{"formula": "orthorhombic W2Mo2CrC5", "sg": "Amm2, #38", "xc": "r²SCAN-L", "theoretical E_g [eV]": 0.00}
{"formula": "hexagonal Y2Cu2Te", "sg": "P-6m2, #187", "xc": "DFT (r2SCAN)", "cell volume per atom [Å3/atom]": 23.2}
{"formula": "Nb2MoGa2", "sg": "P4/mbm", "xc": "PET-OMAD-S (machine-learned potential)", "E_f [eV/atom]": -0.28}
{"formula": "CaSO", "sg": "Imm2", "xc": "MS1", "theoretical E_g [eV]": 1.97}